Calculated properties

crystal, space group, functional, direct absorption onset at α = 1 μm⁻¹ [eV], calculated energy difference ΔE (absorption onset minus band gap) [eV], direct absorption onset at α = 10 μm⁻¹ [eV], "linear absorption coefficient (direct transitions, 589 nm) [per μm]", limiting efficiency of a 0.5-micrometre-thick solar cell based on the direct absorption spectrum [%]
Ba4Ti11O26, P1, r²SCAN shifted to the HSE06 gap, 4.54, 0.08, 4.82, 0.00, 0.0